DFT results

wurtzite Zn0.67Mg0.33O with 4.17% of the anions replaced by S, fully relaxed Zn32Mg16O46S2 supercell, one special quasi-random structure / hybrid DFT (HSE06) (remark: not checked against measurements) / electromechanical coupling factor kt² 10.9 %